DFT results

Formula; Space group; Case; Functional; Remark; Result
BiMoN3; Ama2; uniaxial [100] strain of +2%, laterally clamped; DFT (PBEsol); -; "hole mass (harmonic mean over directions) 0.466 m_e; energy relative to the unstrained cell 4.815 meV/atom; uniaxial stress, positive in tension 5.218 GPa"
Sc2In2P3F3; C2; +1.5% [010] uniaxial strain; r2SCAN meta-GGA; -; "hole mass (harmonic mean over directions) 1.311 m_e; energy relative to the unstrained cell 0.611 meV/atom; uniaxial stress, positive in tension 0.691 GPa"
Bi2O2S; Pnnm; +1% biaxial strain in the (100) plane; rSCAN; doubtful; hole mass (harmonic mean over directions) 0.874 m_e
InScN2; P3m1; -; DFT (PBEsol); doubtful; hole mass (harmonic mean over directions) 0.934 m_e
KO; Cmce; uniaxial [100] strain of +1.5%, laterally clamped; r2SCAN meta-GGA; -; "hole mass (harmonic mean over directions) 4.056 m_e; energy relative to the unstrained cell 0.650 meV/atom; uniaxial stress, positive in tension 1.039 GPa"
stannite Cu2ZnGeS4; I-42m; -; DFT (PBEsol); -; "hole mass (harmonic mean over directions) 0.248 m_e; median energy of the optical transitions 4.063 eV"
TaMoReSe6; Cm; -; vdW-DF-C09; -; hole mass (harmonic mean over directions) 1.134 m_e
TaNb2VO10; Cm; under 6 GPa; mBJ; -; hole mass (harmonic mean over directions) 2.060 m_e
HgTl2PbBr4; C2/m; -; DFT (PBEsol); -; hole mass (harmonic mean over directions) 0.447 m_e
SnPt3S8; C2/m; -; r²SCAN+rVV10; -; hole mass (harmonic mean over directions) 1.096 m_e
C18H8B2N4O4; P-1; -; HSEsol; doubtful; hole mass (harmonic mean over directions) 1.111 m_e
CdGe2Br6; C2/m; lattice fixed to that of PbGe2Br6; r²SCAN+rVV10; -; "hole mass (harmonic mean over directions) 1.207 m_e; median energy of the optical transitions 5.484 eV"